Formula  Case  Method  Remark  Partial charge of the reacting H atom at the transition state from Bader analysis [e]  Partial charge of the reacting Ru atom at the transition state from Bader analysis [e]
β-Si3N4(0001) with 6.0 OH and 6.0 NH per nm²  reaction O-H* + Ru(acac)3 → O-Ru(acac)2* + Hacac (Ru(acac)3 = tris(acetylacetonato)ruthenium), 1.50 nm² cell  r²SCAN+rVV10  the saddle covers only part of the step; the slab has a lower form  0.66  1.65